Simulation summary

ScCrGa2 (Pmmm), on the lattice of ScNbGa2 | PBEsol | calculated bandgap 0.00 eV
NaCl-type LaAs, +1.5% uniaxial deformation along [110], cell otherwise fixed | optB88-vdW (remark: without LO-TO splitting) | top zone-centre optical mode 132 cm-1